[RPBE//rev-vdW-DF2] RuOF4(ads) on C2H5-precovered Ru(0001) with a C2H5 areal density of 4.9 × 10^14 cm⁻², 1.02 nm² cell (remark: the same calculation in rev-vdW-DF2 missed its lab check on clean surfaces; the layer has a lower arrangement that the search missed; the search may have missed a lower arrangement of the layer): adsorption energy (negative if bound) = -2.37 eV, change in adsorption energy from the clean surface (positive if weaker) = 0.62 eV
[RPBE//rev-vdW-DF2] adsorbed BHCl2 on Rh(100) (remark: the same calculation in rev-vdW-DF2 missed its lab check): adsorption energy (negative if bound) = -0.92 eV, formation energy (against HCl(g), BH3(g) and H2(g)) = -2.54 eV
[RPBE//rev-vdW-DF2] CH3CH2I(ads) on C6H6-precovered Mo(110) with a C6H6 areal density of 1.7 × 10^14 cm⁻², 1.75 nm² cell (remark: the same calculation in rev-vdW-DF2 missed its lab check on clean surfaces): adsorption energy (negative if bound) = -0.23 eV
[r2SCAN+rVV10//rev-vdW-DF2] (CH3)2NNH2 on Cl-precovered Ir(111) (7.8 Cl/nm²), 1.03 nm² cell (remark: the same calculation in rev-vdW-DF2 missed its lab check on clean surfaces; the search may have missed a lower arrangement of the layer): adsorption energy (negative if bound) = -1.60 eV, change in adsorption energy from the clean surface (positive if weaker) = 0.59 eV